At the HSE06 on r2SCAN+rVV10 geometries level, non-polar orthorhombic (Pbcn) Hf0.5Zr0.5O2 with La on 12.5% of the cation sites and F on 6.25% of the anion sites (stress-free, one quasi-random Hf14Zr14La4O60F4 cell) (remark: not checked against measurements) shows an offset of the highest occupied level from that of the polar Pca2_1 phase, aligned at the anions of -0.16 eV and a CBM relative to the polar Pca21 phase's CBM, anion-aligned of 0.18 eV.
According to HSE06 on r2SCAN+rVV10 geometries, antipolar orthorhombic (Pbca) ZrO2 with Zn on 6.25% of the cation sites and compensating vacancies on 3.12% of the O sites (stress-free, one quasi-random Zr30Zn2O62 cell) (remark: not checked against measurements) has an offset of the highest occupied level from that of the polar Pca2_1 phase, aligned at the anions of -0.05 eV and a CBM relative to the polar Pca21 phase's CBM, anion-aligned of -0.08 eV.
At the HSE06 on r2SCAN+rVV10 geometries level, tetragonal (P42/nmc) HfO2 with V on 12.5% of the cation sites and N on 6.25% of the anion sites (stress-free, one quasi-random Hf28V4O60N4 cell) (remark: not checked against measurements; the tetragonal cell is distorted, and is tetragonal only on average) shows an offset of the highest occupied level from that of the polar Pca2_1 phase, aligned at the anions of -0.04 eV and a CBM relative to the polar Pca21 phase's CBM, anion-aligned of -0.05 eV.
At the HSE06 on r2SCAN+rVV10 geometries level, monoclinic HfO₂ (P21/c) alloyed with La and Nb at 12.5% and 12.5% of the metal sites, respectively (stress-free, one quasi-random Hf24La4Nb4O64 cell) (remark: not checked against measurements) shows an offset of the highest occupied level from that of the polar Pca2_1 phase, aligned at the anions of 0.09 eV and a CBM relative to the polar Pca21 phase's CBM, anion-aligned of -0.16 eV.
According to HSE06 on r2SCAN+rVV10 geometries, Mg-substituted m-phase HfO₂ (P21/c) with a Mg cation fraction of 6.25% and a compensating O-vacancy fraction of 3.12% (stress-free, one quasi-random Hf30Mg2O62 cell) (remark: not checked against measurements) has an offset of the highest occupied level from that of the polar Pca2_1 phase, aligned at the anions of -0.02 eV and a CBM relative to the polar Pca21 phase's CBM, anion-aligned of -0.13 eV.
According to HSE06 on r2SCAN+rVV10 geometries, In-substituted m-phase HfO₂ (P21/c) with an In cation fraction of 6.25% and a compensating O-vacancy fraction of 1.56% (stress-free, one quasi-random Hf30In2O63 cell) (remark: not checked against measurements) has an offset of the highest occupied level from that of the polar Pca2_1 phase, aligned at the anions of 0.04 eV and a CBM relative to the polar Pca21 phase's CBM, anion-aligned of -0.09 eV.
According to HSE06 on r2SCAN+rVV10 geometries, non-polar orthorhombic (Pbcn) HfO2 with Ce on 6.25% of the cation sites, with the dopants filling adjacent cation planes in turn, normal to the polar phase's c axis (stress-free, Hf30Ce2O64 cell) (remark: not checked against measurements) has an offset of the highest occupied level from that of the polar Pca2_1 phase, aligned at the anions of -0.35 eV and a CBM relative to the polar Pca21 phase's CBM, anion-aligned of -0.13 eV.
According to HSE06 on r2SCAN+rVV10 geometries, non-polar orthorhombic Hf₀.₅Zr₀.₅O₂ (space group Pbcn) doped with 3.12 cat.% Pb and charge-balanced by oxygen vacancies on 1.56% of oxygen sites (stress-free, one quasi-random Zr16Hf15PbO63 cell) (remark: not checked against measurements) has an offset of the highest occupied level from that of the polar Pca2_1 phase, aligned at the anions of -0.25 eV and a CBM relative to the polar Pca21 phase's CBM, anion-aligned of 0.04 eV.
At the HSE06 on r2SCAN+rVV10 geometries level, Ga/Nb co-doped tetragonal ZrO₂ (P42/nmc) with 3.12% Ga and 3.12% Nb on the cation sites (stress-free, one quasi-random Zr30GaNbO64 cell) (remark: not checked against measurements) shows an offset of the highest occupied level from that of the polar Pca2_1 phase, aligned at the anions of -0.15 eV and a CBM relative to the polar Pca21 phase's CBM, anion-aligned of 0.08 eV.
According to HSE06 on r2SCAN+rVV10 geometries, monoclinic (P21/c) ZrO₂ with La on 6.25% and Al on 6.25% of cation sites and compensating vacancies on 3.12% of O sites (stress-free, one quasi-random Zr28La2Al2O62 cell) (remark: not checked against measurements; the polar phase is strongly distorted) has an offset of the highest occupied level from that of the polar Pca2_1 phase, aligned at the anions of -0.01 eV and a CBM relative to the polar Pca21 phase's CBM, anion-aligned of -0.05 eV.
At the HSE06 on r2SCAN+rVV10 geometries level, monoclinic (P21/c) HfO2 with Ta on 3.12% of the cation sites and N on 1.56% of the anion sites (stress-free, one quasi-random Hf31TaO63N cell) (remark: not checked against measurements) shows an offset of the highest occupied level from that of the polar Pca2_1 phase, aligned at the anions of -0.11 eV and a CBM relative to the polar Pca21 phase's CBM, anion-aligned of -0.08 eV.
At the HSE06 on r2SCAN+rVV10 geometries level, HfO₂ with the monoclinic P21/c structure and 3.12% cationic substitution by Sn (stress-free, one quasi-random Hf31SnO64 cell) (remark: not checked against measurements) shows an offset of the highest occupied level from that of the polar Pca2_1 phase, aligned at the anions of 0.05 eV and a CBM relative to the polar Pca21 phase's CBM, anion-aligned of -0.11 eV.
At the HSE06 on r2SCAN+rVV10 geometries level, Sb-substituted m-phase ZrO₂ (P21/c) with a Sb cation fraction of 6.25% and a compensating O-vacancy fraction of 1.56% (stress-free, one quasi-random Zr30Sb2O63 cell) (remark: not checked against measurements) shows an offset of the highest occupied level from that of the polar Pca2_1 phase, aligned at the anions of 0.06 eV and a CBM relative to the polar Pca21 phase's CBM, anion-aligned of -0.18 eV.
According to HSE06 on r2SCAN+rVV10 geometries, oxygen-deficient antipolar Pbca Hf₀.₅Zr₀.₅O₂ with cation fractions of 6.25% La and 6.25% Al compensated by vacancies at 3.12% of the oxygen positions (stress-free, one quasi-random Hf14Zr14La2Al2O62 cell) (remark: not checked against measurements; the polar phase is strongly distorted) has an offset of the highest occupied level from that of the polar Pca2_1 phase, aligned at the anions of -0.02 eV and a CBM relative to the polar Pca21 phase's CBM, anion-aligned of 0.10 eV.
According to HSE06 on r2SCAN+rVV10 geometries, tetragonal P42/nmc Hf₀.₅Zr₀.₅O₂ with Ce substituting 12.5% of the cations (stress-free, one quasi-random Hf14Zr14Ce4O64 cell) (remark: not checked against measurements) has an offset of the highest occupied level from that of the polar Pca2_1 phase, aligned at the anions of -0.16 eV and a CBM relative to the polar Pca21 phase's CBM, anion-aligned of 0.07 eV.
According to HSE06 on r2SCAN+rVV10 geometries, Ca-substituted m-phase Hf₀.₅Zr₀.₅O₂ (P21/c) with a Ca cation fraction of 3.12% and a compensating O-vacancy fraction of 1.56% (stress-free, one quasi-random Zr16Hf15CaO63 cell) (remark: not checked against measurements) has an offset of the highest occupied level from that of the polar Pca2_1 phase, aligned at the anions of 0.02 eV and a CBM relative to the polar Pca21 phase's CBM, anion-aligned of 0.23 eV.